tetragonal NbCo<sub>4</sub>Al<sub>5</sub> [P4/mmm] / HSE06 hybrid DFT / incompressibility 191 GPa
CsAuMnTe2 [Cmme] / DFT (PBEsol) (remark: not the ground state) / lowest optical phonon frequency at Γ (imaginary shown as negative) -26.41 cm-1
Cu2CdSiSeTe3 [Cm], -3% uniaxial strain along [100] / GW (G0W0@HSE06) / calculated direct gap E<sub>g</sub>,dir 1.298 eV
orthorhombic InAlAsSb [Pmm2] / r²SCAN+D4 / calculated direct gap E<sub>g</sub>,dir 0.655 eV
monoclinic TiW<sub>2</sub>CN<sub>2</sub> [Cm] / DFT (PBEsol) / speed of sound (longitudinal, polycrystalline) 7.585 km s⁻¹ / polycrystalline transverse sound velocity 4.611 km s⁻¹ / elastic-constant Debye temperature T<sub>D</sub> 706.5 K
hexagonal V<sub>6</sub>Ge<sub>2</sub>P [P-62m] / PET-OMat-S (machine-learned potential) / Voigt–Reuss–Hill shear modulus 81.31 GPa / modulus of elasticity (Hill average) 210.9 GPa / elastic stiffness coefficient c<sub>11</sub> 281.0 GPa / elastic stiffness coefficient c<sub>12</sub> 141.7 GPa / elastic stiffness coefficient c<sub>13</sub> 115.5 GPa / elastic stiffness coefficient c<sub>33</sub> 253.9 GPa
tetragonal MgCd<sub>2</sub>Be<sub>2</sub>Te<sub>5</sub> [I-4m2], [001], [110] shear strain component = +3.38% / mBEEF / elastic strain energy 2.751 meV/atom / shear stress component 0.853 GPa
MnAu4 [C2/m] / r2SCAN meta-GGA (remark: not the ground state) / cell volume per atom 17 Å^3/atom
trigonal Lu<sub>3</sub>As<sub>2</sub>S [P-3m1] / DFT (PBEsol) / cell volume per atom 21 Å^3/atom
Rh5Pt [Cmmm] / HSE06 hybrid DFT / cell volume per atom 14 Å^3/atom
tetragonal NiPtAl<sub>2</sub> [P4/mmm], uniaxially strained by -1.6% along [001] / HSE06 hybrid DFT (remark: without LO-TO splitting) / ω<sub>max</sub>(Γ) 337 cm-1
tetragonal Ru<sub>2</sub>CuAl [P4mm] / r2SCAN meta-GGA / room-temperature resistivity 42 μΩ cm